Simulation summary

Compound & Case & Functional & Remark & Result \\
\hline
Si(001)-(2×1):H surface, apart from the reacting sites & reaction Cl* + H* → HCl(g) (recombinative desorption) with one atom from each of two neighbouring top atoms that aren't dimerised (SiH-Cl and GeH-H), 2.36 nm² cell & transition-state theory on ωB97M-V//r2SCAN+rVV10 & r2SCAN+rVV10 missed its lab check on barriers; a lower path may exist & log k (base 10, s⁻¹), 400 °C -3.4; log k (base 10, s⁻¹), 600 °C 0.4; log k (base 10, s⁻¹), 800 °C 2.7; log k (base 10, s⁻¹), 1000 °C 4.4 \\
Si(001)-(2×1):H surface, apart from the reacting sites & reaction PH2* + H* → PH* + H2(g) (elimination from an adsorbed fragment; the group's H leaves with the other site's H) at the two atoms of one dimer (Ge-PH2 and Ge-H), 2.36 nm² cell & transition-state theory on rev-vdW-DF2//r2SCAN+rVV10 & not checked against measurements; a spin crossing wasn't calculated; its electronic state is in doubt & log k (base 10, s⁻¹), 400 °C 0.4; log k (base 10, s⁻¹), 600 °C 3.6; log k (base 10, s⁻¹), 800 °C 5.6; log k (base 10, s⁻¹), 1000 °C 7.0 \\
a-SiO2 surface with OH coverage of 4.1 nm⁻² & etch step (*O)3SiCl + HCl(g) + H2O(g) → (*O)2SiCl2 + *OH + H2O(g) (HCl breaking the Si-O back bond, with H2O as the proton's relay), at the Si that starts bonded to O at 1.60, O at 1.62, O at 1.64 and Cl at 2.04 Å, whose 1.64 Å bond breaks, 1.45 nm² cell & transition-state theory on HSE06-D3(BJ)//r2SCAN+rVV10 & r2SCAN+rVV10 missed its lab check on barriers; one patch of a glass that a learned potential made; one site of one small amorphous model; the reference surface relaxed to a lower form; the surface is metastable, as it has a lower form & log10 of the elementary-step rate constant in s⁻¹ from the adsorbed state at T = 25 °C -8.4; log10 of the elementary-step rate constant in s⁻¹ from the adsorbed state at T = 250 °C 0.1; log10 of the elementary-step rate constant in s⁻¹ from the adsorbed state at T = 600 °C 4.6 \\